formula, symmetry, functional, lattice thermal conductivity in its best direction at 300 K by the Boltzmann equation in r2SCAN [W/(m K)]
CsDyZnTe3, Cmcm, r²SCAN, 1.46